Simulation summary

Sr2PtAg2 [Cmcm]; r2SCAN; CIELAB lightness 74; CIELAB a* 1; b* coordinate in CIELAB colour space 5; CIELAB chroma 5
intermetallic Pt2Ag5Au5 [C2/m]; r2SCAN; CIELAB lightness 82; CIELAB a* 1; b* coordinate in CIELAB colour space 6; CIELAB chroma 6
intermetallic FeCo3Ga2 [P4/mmm]; r2SCAN; CIELAB lightness 79; CIELAB a* -1; b* coordinate in CIELAB colour space -1; CIELAB chroma 1
Ag3ZnGa12 [P4/mmm]; r2SCAN; CIELAB lightness 95; CIELAB a* 0.00; b* coordinate in CIELAB colour space 0.00; CIELAB chroma 0.00
intermetallic YHf2Zn6 [P6/mmm]; r2SCAN; CIELAB lightness 75; CIELAB a* 2; b* coordinate in CIELAB colour space 8; CIELAB chroma 8
silver indium selenide [R-3m]; r2SCAN; CIELAB lightness 67; CIELAB a* 1; b* coordinate in CIELAB colour space -10; CIELAB chroma 10
intermetallic SrIrGa4 [Pmma]; r2SCAN; CIELAB lightness 80; CIELAB a* -2; b* coordinate in CIELAB colour space -1; CIELAB chroma 2
NbWIr2 [Pmmm]; r2SCAN; CIELAB lightness 80; CIELAB a* -4; b* coordinate in CIELAB colour space -1; CIELAB chroma 4
calcium gold germanide Ca5Au2Ge2 [Cmce]; r2SCAN; CIELAB lightness 69; CIELAB a* -2; b* coordinate in CIELAB colour space -11; CIELAB chroma 11
intermetallic MgAgZn3 [P21/m]; r2SCAN; CIELAB lightness 88; CIELAB a* -1; b* coordinate in CIELAB colour space -1; CIELAB chroma 2
NaAuGa3 [I4mm]; r2SCAN; CIELAB lightness 85; CIELAB a* 0.00; b* coordinate in CIELAB colour space 9; CIELAB chroma 9
intermetallic TaCoGa [P-6m2]; r2SCAN; CIELAB lightness 78; CIELAB a* 1; b* coordinate in CIELAB colour space -2; CIELAB chroma 2
intermetallic BaSnBi [Cmcm]; r2SCAN+rVV10; CIELAB lightness 80; CIELAB a* -1; b* coordinate in CIELAB colour space 0.00; CIELAB chroma 1
Sc6AsS4 [Cmcm]; r2SCAN; CIELAB lightness 75; CIELAB a* 1; b* coordinate in CIELAB colour space 19; CIELAB chroma 19
intermetallic HfRhAl [Pnma]; r2SCAN; CIELAB lightness 77; CIELAB a* 1; b* coordinate in CIELAB colour space 2; CIELAB chroma 2
intermetallic Ca2Cu2Zn15 [R-3m]; r2SCAN; CIELAB lightness 85; CIELAB a* 1; b* coordinate in CIELAB colour space -1; CIELAB chroma 2